{"formula": "tetragonal Cu3Ga4GeLa2", "sg": "P-4m2", "xc": "DFT-r2SCAN", "absorption of a small sphere in water (400 to 700 nm) [μm²/μm³]": 15, "absorption of a small sphere in water (700 to 1350 nm) [μm²/μm³]": 5.6}
{"formula": "tetragonal AgAu2MgSr", "sg": "I-4m2", "xc": "DFT-r2SCAN", "absorption of a small sphere in water (400 to 700 nm) [μm²/μm³]": 34, "absorption of a small sphere in water (700 to 1350 nm) [μm²/μm³]": 5.5}
{"formula": "monoclinic Au5Ir2La4", "sg": "P2/m", "xc": "DFT-r2SCAN", "absorption of a small sphere in water (400 to 700 nm) [μm²/μm³]": 16, "absorption of a small sphere in water (700 to 1350 nm) [μm²/μm³]": 6.2}
{"formula": "Y5Ag2Si2", "sg": "Cmce", "xc": "DFT-r2SCAN", "absorption of a small sphere in water (400 to 700 nm) [μm²/μm³]": 21, "absorption of a small sphere in water (700 to 1350 nm) [μm²/μm³]": 7.8}
{"formula": "tetragonal As4Ir3La2Mg", "sg": "P-4m2", "xc": "DFT-r2SCAN", "absorption of a small sphere in water (400 to 700 nm) [μm²/μm³]": 15, "absorption of a small sphere in water (700 to 1350 nm) [μm²/μm³]": 8.6}
{"formula": "orthorhombic Mg2YZn10", "sg": "Fmmm", "xc": "DFT-r2SCAN", "absorption of a small sphere in water (400 to 700 nm) [μm²/μm³]": 9.1, "absorption of a small sphere in water (700 to 1350 nm) [μm²/μm³]": 3.0}
{"formula": "Mg2Pt3Au3", "sg": "Pmmm", "xc": "DFT-r2SCAN", "absorption of a small sphere in water (400 to 700 nm) [μm²/μm³]": 15, "absorption of a small sphere in water (700 to 1350 nm) [μm²/μm³]": 4.4}
{"formula": "cubic Ag3Te", "sg": "Pm-3m", "xc": "DFT-r2SCAN", "absorption of a small sphere in water (400 to 700 nm) [μm²/μm³]": 13, "absorption of a small sphere in water (700 to 1350 nm) [μm²/μm³]": 11}
{"formula": "tetragonal AuCaIn5", "sg": "P4/mmm", "xc": "DFT-r2SCAN", "absorption of a small sphere in water (400 to 700 nm) [μm²/μm³]": 13, "absorption of a small sphere in water (700 to 1350 nm) [μm²/μm³]": 3.1}
{"formula": "NiRh4Pd", "sg": "P4/mmm", "xc": "DFT-r2SCAN", "absorption of a small sphere in water (400 to 700 nm) [μm²/μm³]": 8.0, "absorption of a small sphere in water (700 to 1350 nm) [μm²/μm³]": 1.8}
{"formula": "tetragonal Al8Au4SiSr", "sg": "P4mm", "xc": "DFT-r2SCAN", "absorption of a small sphere in water (400 to 700 nm) [μm²/μm³]": 16, "absorption of a small sphere in water (700 to 1350 nm) [μm²/μm³]": 7.1}
{"formula": "Ca2Mg5Zn4", "sg": "Immm", "xc": "DFT-r2SCAN", "absorption of a small sphere in water (400 to 700 nm) [μm²/μm³]": 14, "absorption of a small sphere in water (700 to 1350 nm) [μm²/μm³]": 2.7}
{"formula": "tetragonal Mn6RhRu", "sg": "P4/mmm", "xc": "DFT-r2SCAN", "absorption of a small sphere in water (400 to 700 nm) [μm²/μm³]": 12, "absorption of a small sphere in water (700 to 1350 nm) [μm²/μm³]": 3.9}
{"formula": "monoclinic AlCu2La2", "sg": "C2/c", "xc": "DFT-r2SCAN", "absorption of a small sphere in water (400 to 700 nm) [μm²/μm³]": 22, "absorption of a small sphere in water (700 to 1350 nm) [μm²/μm³]": 4.3}
{"formula": "epsilon-diiron carbide", "sg": "P-31m", "xc": "DFT-r2SCAN", "absorption of a small sphere in water (400 to 700 nm) [μm²/μm³]": 14, "absorption of a small sphere in water (700 to 1350 nm) [μm²/μm³]": 5.4}
{"formula": "SmMn2Si2", "sg": "I4/mmm", "xc": "DFT-r2SCAN", "absorption of a small sphere in water (400 to 700 nm) [μm²/μm³]": 12, "absorption of a small sphere in water (700 to 1350 nm) [μm²/μm³]": 4.7}